crystal & symmetry & theory & result \\
\hline
HoPaSe$_4$ & C2/m, no. 12 & r2SCAN+rVV10 & E$_{form}$ -1.8 eV atom⁻¹ \\
NiPt$_2$B & Pnma, no. 62 & r2SCAN meta-GGA & average QTAIM atomic volume of Ni 10.0 Å3; average QTAIM atomic volume of Pt 16.4 Å3; average QTAIM atomic volume of B 6.1 Å3 \\
K$_2$LiMnCl$_6$ & P$\bar{3}$m1, no. 164 & r2SCAN+U+rVV10 & absolute value of eQV_zz/h at the lithium nucleus 0.047 MHz; highest nuclear quadrupole resonance frequency of lithium 0.023 MHz; main component V$_{zz}$ of the EFG tensor at Mn -0.22 ×10²¹ V/m²; Mn quadrupolar asymmetry parameter η$_Q$ 0.00; absolute value of eQV_zz/h at the manganese nucleus 1.73 MHz; highest nuclear quadrupole resonance frequency of manganese 0.518 MHz \\
VP$_4$O$_{12}$ & C2/c, no. 15 & r2SCAN+U & average QTAIM atomic volume of V 6.8 Å3; average QTAIM atomic volume of P 2.9 Å3; average QTAIM atomic volume of O 16.2 Å3 \\
ordered Ba$_{0.5}$Ca$_{0.5}$Pt & P$\bar{6}$m2, no. 187 & r2SCAN meta-GGA & reflectance at 450 nm 36 %; reflectance at 550 nm 28 %; reflectance at 633 nm 34 %; reflectance at 650 nm 36 % \\
AcMn$_2$I$_8$ & C2/m, no. 12 & r2SCAN+U+rVV10 & minimum Mn–I interatomic distance 2.68 Å; minimum Ac–I interatomic distance 3.27 Å \\
SrAg$_2$Zn$_2$ & I4/mmm, no. 139 & r2SCAN meta-GGA & density of electronic states at ε$_F$ 0.45 per eV per atom \\
Rb$_2$NaMoCl$_6$ & Fm$\bar{3}$m, no. 225 & r2SCAN+U+rVV10 & largest spin magnetic moment in an atom-centered sphere 2.13 Bohr magnetons \\
Ni$_3$O$_4$ & Fd$\bar{3}$m, no. 227 & r2SCAN+U & single-crystal elastic constant C11 256 GPa; single-crystal elastic constant C12 167 GPa; single-crystal elastic constant C44 85.1 GPa \\
K$_3$MgIn$_3$Br$_8$ & R$\bar{3}$m, no. 166 & r2SCAN+rVV10 & electron occupation of the 3p subshell per potassium atom 6.0; occupied K 3p band centre relative to the VBM -12.96 eV; electron occupation of the 5s subshell per indium atom 1.9; occupied In 5s band centre relative to the VBM -2.30 eV; electron occupation of the 5p subshell per indium atom 0.8; electron occupation of the 4p subshell per bromine atom 5.6 \\
Mg$_5$RhAu$_2$In$_2$ & P4/mbm, no. 127 & r2SCAN meta-GGA & CIELAB lightness 89; CIE 1976 a* coordinate -1; CIE b* 4; C* 4 \\
AgAlI4 & I-4 & r2SCAN+rVV10 & hull distance 0.0 meV atom⁻¹; cohesive energy per atom 2.73 eV atom⁻¹; density ρ 4.63 g cm⁻³; E$_{form}$ (SOC) -0.596 eV atom⁻¹ \\